1. intergranular diffusion of Ti in fcc Al along the (321)[-111] symmetric tilt CSL boundary (Σ7): RPBE (remark: the same calculation in r2SCAN missed its lab check; metastable, as the host can rebuild around the defect) migration energy of the Ti–vacancy pair on Al sites along [-111] 1.03 eV, migration energy of the Ti–vacancy pair on Al sites along [1-45] 1.03 eV